bare amorphous InGaZnO4, surface Zn atom (bonded to 3 O, and to N of the adsorbate; 1.5 Å below the adsorbate-free surface's top heavy atom) beside intact adsorbed SiH3(NMe2), coverage 0.86 per nm²
functional: r2SCAN ΔSCF on r2SCAN+rVV10 geometries
remark: its lab check passed, but had no case like this; one small patch, and a learned potential made the glass; at best metastable, as a reacted form is lower
XPS chemical shift of Zn 2p3/2 from the substrate component: 0.16 eV
Zn 2p3/2 initial-state shift vs. the substrate line: 0.18 eV
final-state relaxation term in BE(Zn 2p3/2) − BE(substrate Zn 2p3/2): -0.02 eV